Computed values

- Mn3Ni20P6 (Fm-3m): DFT (PBE) volume 12 Å³ per atom
- Ge4S7Se (R3m): PET-MAD-S 1.6 (machine-learned potential) bulk modulus 58 GPa
- Ag2PbO2 (silver plumbite) (C2/c), -4.5% biaxial strain in the (001) plane: GLLB-SC electron effective mass 0.80 electron masses
- GeSi7 (Cm): DFT (PBEsol) volume 20 Å³ per atom